Calculated properties

With PBE0, we obtain for TiPBr (space group P-6m2) (-0.75% biaxial strain in the (0001) plane) (remark: doubtful: the step to a band edge, which was taken from another method's bands, may not hold here) a theoretical smallest valence-to-conduction band gap at the same k-point of 1.583 eV.